When Ge-doped tetragonal ZrO2 (P42/nmc) with 6.25% of the cation sites substituted (on a (001) polar-phase template at 0% epitaxial strain, in its own energetically favored orientation, one Zr30Ge2O64 quasirandom configuration) is calculated with DFT-r2SCAN (remark: not checked against measurements; the tetragonal cell has distorted in this method), the short lattice constant of the pseudocubic cell is 5.053 Å, the intermediate pseudocubic lattice parameter is 5.085 Å and the longest edge of the pseudocubic cell is 5.318 Å.
When a free-standing 1.77 nm thick (001) film of NbAs [I41md] (12 atomic layers, unlike faces with the top one Nb-terminated) is calculated with DFT-r2SCAN (remark: magnetic here, unlike the bulk, perhaps spuriously), the separation of atomic planes 1 and 2 from the top after relaxation is 0.765 Å, the separation of atomic planes 2 and 3 from the top after relaxation is 2.010 Å and the separation of atomic planes 3 and 4 from the top after relaxation is 0.983 Å.
We ran DFT-HSE06 on hydrogen at an interstitial site complexed with hydrogen at an interstitial site in rutile TiO2 [No. 136] (charge +1, spin 1/2, about C1 symmetry, nucleus: Ti with 6 O at 1.87 to 2.03 Å, 2.87 Å from the atom with the most spin) (remark: not checked against measurements; this charge is never the stable one) and found that its e²qQ/h of ⁴⁷Ti is 16.6 MHz and its ηQ is 0.23.
When an In atom (bonded to 6 O; to 5 O without the defect; 3.97 Å from the defect) at an O vacancy (charge +2; the missing O was bonded to 2 In and 2 Zn; nearest metals Zn at 2.2 Å, In at 2.4 Å, In at 2.5 Å, Zn at 2.7 Å and Ga at 3.4 Å) in amorphous In-Ga-Zn-O (In:Ga:Zn = 3:1:1) is calculated with HSE06 on r2SCAN geometries (remark: such values missed their lab check, which had only other elements; a learned potential made the glass), the ¹¹⁵In quadrupolar coupling constant C_Q is -267 MHz.
When the gas-phase dissociative ionization e⁻ + InH2(iPr) → InH2⁺ + iPr + 2 e⁻ is calculated with B2GP-PLYP-D3(BJ)//ωB97X-D3(BJ) (remark: not checked against measurements), the thermochemical threshold Eth(0 K) is 8.94 eV.
When Ba-doped polar orthorhombic ZrO2 (Pca2₁) with Ba on 3.12% of cation sites and charge-compensating vacancies on 1.56% of O sites (Zr31BaO63 SQS (one configuration), (001) film, in-plane strain 0% biaxial, single domain, long axis labelled 1, polarization axis labelled 3 with its sense taken from the fluorite parent) is calculated with DFT-PBEsol (remark: not checked against measurements), the 33 component of the piezoelectric stress tensor e is -1.52 C/m2, the 31 component of the piezoelectric stress tensor e is -1.52 C/m2, the 32 component of the piezoelectric stress tensor e is -1.94 C/m2, the 15 component of the piezoelectric stress tensor e is -0.26 C/m2 and the 24 component of the piezoelectric stress tensor e is 0.69 C/m2.
When an O atom (bonded to 1 In and 2 Zn at 1.89 to 2.08 Å) in amorphous In-Ga-Zn oxide (In:Ga:Zn = 2:1:2) (defect-free, quenched sample 1) is calculated with DFT-r2SCAN (remark: such values missed their lab check; a learned potential made the glass), the ¹⁷O quadrupole coupling constant (C_Q) is 4.54 MHz and the asymmetry parameter η of the electric field gradient tensor is 0.43.
When a substitutional arsenic impurity in Ge (1E20 defects/cc, defect charge +1, free-carrier scattering off) is calculated with r2SCAN + T-matrix and Boltzmann transport (remark: this method missed its lab check on dopants that give free carriers), the κ_lat(200 K) is 90.0 W/m·K, the κ_lat(400 K) is 42.6 W/m·K and the κ_lat(600 K) is 27.4 W/m·K.
When the gas-phase dissociation TiCpBr3⁻ → TiBr3⁻ + Cp is calculated with ωB97M-V//ωB97X-D3(BJ) (remark: not checked against measurements; far from the other functionals), the E_diss at 0 K is 3.18 eV.
When the gas-phase reaction HfH4 → HfH3 + H is calculated with ωB97M(2)//PBE0-D3(BJ) (remark: not checked against measurements), the BDE_298 is 330.6 kJ mol⁻¹.
We ran r2SCAN+rVV10 on tetragonal (P42/nmc) Hf0.5Zr0.5O2 with Si on 18.8% of the cation sites (stress-free, one quasi-random Hf13Zr13Si6O64 cell) (remark: the tetragonal cell is distorted, and is tetragonal only on average) and found that its density ρ is 7.464 g/cm^3.
We ran r2SCAN+rVV10 on the reaction O-H* + MoO2Cl2 → O-MoO2Cl* + HCl at a full inhibitor layer of butylphosphonic acid (bound by BuPO3H2 + OH* → PC4H10O3* + H2O; 3.3 per nm²) on amorphous HfO2 with 6.7 OH per nm² (1.19 nm² cell) (remark: one patch of a glass that a learned potential made) and found that its transition-state H–Cl distance (reacting atoms) is 1.30 Å, its transition-state Mo–O distance (reacting atoms) is 1.96 Å, its transition-state O–H distance (reacting atoms) is 1.93 Å and its transition-state Mo–Cl distance (reacting atoms) is 3.03 Å.
When Lu-doped tetragonal (P42/nmc) Hf0.5Zr0.5O2 with Lu on 6.25% of cation sites and compensating vacancies on 1.56% of O sites (on a (001) polar-phase template at -2% epitaxial strain, in its own energetically favored orientation, one Hf15Zr15Lu2O63 quasirandom configuration) is calculated with r2SCAN+rVV10 (remark: not checked against measurements), the calculated E_gap (counting any defect levels) is 4.43 eV.
We ran DFT-r2SCAN on Al-for-Hf substitution in the TaN(001)/a-HfO2/TaN(001) stack (2.4 Å from the terminating plane of the electrode at interface 1, local bonding 1 N + 6 O, density per area 8.0×10¹³ cm⁻²) (remark: one site in one model; includes another atom's leaving its site; includes a wider rearrangement of the stack; only its sign was checked against measurements) and found that its electron Schottky barrier shift (positive if the effective work function rises) is -0.07 eV.
We ran r2SCAN with HSE06 band edges on an antimony substitutional on carbon in 4H-SiC [No. 186] (at the 2b Wyckoff position, CN = 4 (Si), d_avg = 1.88 Å, growth conditions most favourable for incorporation, Δμ(Sb) = 0 eV, Δμ(C) = -0.59 eV, zero = pure element) (remark: not converged with the cell's size; the defect may not keep this charge in a larger cell; not checked against measurements) and found that its formation energy in the +2 charge state with the Fermi level at the valence band maximum is 5.20 eV.
When an isolated system of one neutral chromium atom and one neutral barium atom (collision: head-on, energy: CM frame, electronic state: lowest found) is calculated with scalar-relativistic LDA (remark: not checked against measurements), the distance of closest approach at 1000 eV is 0.615 Å and the distance of closest approach at 3000 eV is 0.4411 Å.